DFT results

According to r2SCAN+rVV10, Na6ZnBr8 (Fm-3m) has a calculated energy band gap of 4.00 eV.
According to HSE06+SOC, the GaSb/HgZnTe (Hg content 6.25%) heterojunction, strained to InAs (110) has a valence-band offset (first layer minus the second layer) of 0.713 eV, a calculated bandgap of the first layer of 0.619 eV and a calculated bandgap of the second layer of 1.78 eV.
According to r2SCAN+rVV10, I41/amd Sn(110) on Fd-3m La2Hf2O7(110) (remark: this method failed a lab check: work of separation) has a work of separation (WoS) of 0.688 J m⁻².
At the r²SCAN level, a Ti3Cd/a-ZrO2 stack (remark: a learned potential made the glass; this method failed a lab check: effective work function on HfO₂) shows an effective work function of 3.70 eV.